{"formula": "4H-ZnS", "sg": "P63mc", "case": "started as P63mc", "xc": "PET-MAD-S 1.6 (machine-learned potential)", "energy relative to the zinc blende structure [meV/atom]": 1.74}
{"formula": "15R-SiC", "xc": "GFN1-xTB (tight binding)", "energy relative to the zinc blende structure [meV/atom]": 17.05}
{"formula": "BP", "sg": "P-6m2, No. 187", "xc": "SevenNet-l3i5 (machine-learned potential)", "energy relative to the zinc blende structure [meV/atom]": 1447}
{"formula": "BN", "sg": "P-6m2, No. 187", "case": "starting from the WC-type structure", "xc": "LDA", "remark": "doubtful: it includes the strain energy of another functional's geometry", "energy relative to the zinc blende structure [meV/atom]": 2540}